Simulation summary

## InGaSTe (Pm), +1% biaxial strain in the (001) plane
DSH results
calculated smallest direct gap: 1.808 eV

## ordered PbS<sub>0.2</sub>Se<sub>0.6</sub>Te<sub>0.2</sub> (#107), -1.5% uniaxial strain along [001]
DFT-LDA results
remark: doubtful: the gap is so narrow that the bands may be crossed or inverted
calculated smallest direct gap: 0.062 eV